Calculated properties

- loss of one H atom from adsorbed CHCHC(O)CHCCHC to the Ru(0001) surface, leaving CCHC(O)CHCCHC* and H*: harmonic transition-state theory on optB88-vdW//rev-vdW-DF2 (remark: the same calculation in rev-vdW-DF2 missed its lab check on barriers) lg(k_fwd/s⁻¹) at 200 °C 11.0, lg(k_fwd/s⁻¹) at 300 °C 11.4, lg(k_fwd/s⁻¹) at 400 °C 11.7, log10 kb (s⁻¹ per site, unit coverages) at 300 °C 7.9
- the reaction HCOO* → CO2* + H* on Rh(111) precovered with 6.0 CO per nm², 1.01 nm² cell: harmonic transition-state theory on RPBE//rev-vdW-DF2 (remark: the barrier may be too high, as the path starts above the reactants' lowest state) lg(k_fwd/s⁻¹) at 200 °C 6.5, lg(k_fwd/s⁻¹) at 300 °C 7.8, lg(k_fwd/s⁻¹) at 400 °C 8.7, log10 kb (s⁻¹ per site, unit coverages) at 300 °C 1.7
- HCN(ad) → CH(ad) + N(ad) on β-Mo₂N(001) (Mo/N-terminated): harmonic transition-state theory on optB88-vdW//rev-vdW-DF2 (remark: the same calculation in rev-vdW-DF2 missed its lab check on barriers) lg(k_fwd/s⁻¹) at 200 °C -4.8, lg(k_fwd/s⁻¹) at 300 °C -1.6, lg(k_fwd/s⁻¹) at 400 °C 0.6, log10 kb (s⁻¹ per site, unit coverages) at 300 °C -10.2, log10 of the reactive sticking coefficient at 300 °C 0.0
- SiH₂I_ad → SiH₂_ad + I_ad on PtSi (011) (Si-terminated, axes b < a < c): harmonic transition-state theory on rev-vdW-DF2 (remark: this method missed its lab check on barriers) lg(k_fwd/s⁻¹) at 200 °C 10.4, lg(k_fwd/s⁻¹) at 300 °C 10.7, lg(k_fwd/s⁻¹) at 400 °C 11.0, log10 kb (s⁻¹ per site, unit coverages) at 300 °C 8.0
- the reaction SiH2Cl* → SiHCl* + H* on Si-terminated ZrSi2(021) (axes c < a < b): harmonic transition-state theory on optB88-vdW//rev-vdW-DF2 (remark: the same calculation in rev-vdW-DF2 missed its lab check on barriers) lg(k_fwd/s⁻¹) at 200 °C 7.7, lg(k_fwd/s⁻¹) at 300 °C 8.6, lg(k_fwd/s⁻¹) at 400 °C 9.2, log10 kb (s⁻¹ per site, unit coverages) at 300 °C 6.3
- CH₃N(CH₃)CH₂CN(CH₂)CH₃(a) → CH₃N(CH₂)CCH₂(a) + N(CH₃)₂(a) at the Si-terminated NiSi₂(111) surface: harmonic transition-state theory on r2SCAN+rVV10//rev-vdW-DF2 (remark: the same calculation in rev-vdW-DF2 missed its lab check on barriers) lg(k_fwd/s⁻¹) at 200 °C 7.5, lg(k_fwd/s⁻¹) at 300 °C 8.6, lg(k_fwd/s⁻¹) at 400 °C 9.4, log10 kb (s⁻¹ per site, unit coverages) at 300 °C 1.4
- SiH₂Br₂(ads) → SiH₂Br(ads) + Br(ads) on Si-terminated tetragonal WSi₂(112): harmonic transition-state theory on RPBE//rev-vdW-DF2 (remark: the reactant is unbound in this method, so this means little) lg(k_fwd/s⁻¹) at 200 °C 9.7, lg(k_fwd/s⁻¹) at 300 °C 10.1, lg(k_fwd/s⁻¹) at 400 °C 10.4
- reaction Al(CH3CH(CH2)CH3)* + H* → Al* + CH3CH(CH3)CH3* on Al-terminated Al3Ta(110): harmonic transition-state theory on r2SCAN+rVV10//rev-vdW-DF2 (remark: the same calculation in rev-vdW-DF2 missed its lab check on barriers; a lower minimum lies just before the saddle) log10(kf/s⁻¹) at 200 °C, per site at unit coverages -2.0, log10(kf/s⁻¹) at 300 °C, per site at unit coverages 0.6, log10(kf/s⁻¹) at 400 °C, per site at unit coverages 2.4
- reaction Ir(MeCp)(chd)* + O* → Ir(cyclo[C(CH2)CHCHCHCH])(chd)* + OH* on Ir(111), chd: 1,3-cyclohexadiene: harmonic transition-state theory on r2SCAN+rVV10//rev-vdW-DF2 (remark: the same calculation in rev-vdW-DF2 missed its lab check on barriers) log10(kf/s⁻¹) at 200 °C, per site at unit coverages 2.2, log10(kf/s⁻¹) at 300 °C, per site at unit coverages 4.1, log10(kf/s⁻¹) at 400 °C, per site at unit coverages 5.4, log10 kb (s⁻¹ per site, unit coverages) at 300 °C -19.1
- the reaction Si3H8* → SiH3SiH2* + SiH3* on Si-terminated MnP-type RhSi(011) (axes b < a < c): harmonic transition-state theory on rev-vdW-DF2 (remark: this method missed its lab check on barriers; it probably has a faster way to split; only an estimate, as no saddle converged) lg(k_fwd/s⁻¹) at 200 °C 5.9, lg(k_fwd/s⁻¹) at 300 °C 7.3, lg(k_fwd/s⁻¹) at 400 °C 8.3, log10 of the reactive sticking coefficient at 300 °C -1.9
- reaction Ni(CH3C(O)CC(CH3)O)(acac)* → Ni(acac)* + CH3C(O)CC(CH3)O* on Al/Ni-terminated NiAl(110), acac: acetylacetonate: harmonic transition-state theory on rev-vdW-DF2 (remark: this method missed its lab check on barriers; no saddle was found on the path) lg(k_fwd/s⁻¹) at 200 °C 10.2, lg(k_fwd/s⁻¹) at 300 °C 10.8, lg(k_fwd/s⁻¹) at 400 °C 11.2, log10 kb (s⁻¹ per site, unit coverages) at 300 °C 11.9
- the reaction CH3CH(CH3)NCH* → CH3CH(CH2)NCH* + H* on Al/Co-terminated CoAl(110): harmonic transition-state theory on RPBE//rev-vdW-DF2 lg(k_fwd/s⁻¹) at 200 °C 1.9, lg(k_fwd/s⁻¹) at 300 °C 3.7, lg(k_fwd/s⁻¹) at 400 °C 5.0, log10 kb (s⁻¹ per site, unit coverages) at 300 °C 5.0